DFT results

C substituting for Si at the ScSi(010)/Si(001) interface, 1.69 × 10¹⁴ atoms per square centimeter by DFT (r2SCAN) (remark: another sort of site lies lower; a lone dopant may differ; an idealized interface; this method failed its lab check) => energy with respect to the main interfacial site when replacing Si in the silicon interior 0.57 eV, energy at the substitutional site in the seventh Si atomic layer relative to the main interface site 0.54 eV, ΔE (substituting for Si in Si atomic layer 3, relative to the main interface site) 0.47 eV, solute energy relative to the main interface site (Si site, second atomic layer on the Si side) 0.62 eV, energy on the substitutional site in the first atomic layer of Si relative to the main interface site 0.00 eV, interfacial interstitial energy relative to the main interface site -0.49 eV
Se_Si substitutional impurity at the NiSi2(110)∥Si(110) interface, 1.59 × 10¹⁴ atoms per square centimeter by hybrid DFT (HSE06) (remark: an idealized interface; the same calculation in r2SCAN failed its lab check) => energy with respect to the main interfacial site when replacing Si in the silicon interior 1.37 eV, ΔE (substituting for Si in Si atomic layer 3, relative to the main interface site) 1.10 eV, energy on the substitutional site in the first atomic layer of Si relative to the main interface site 0.00 eV, dopant energy on the Si sublattice deep inside NiSi2, relative to the primary interface site 1.17 eV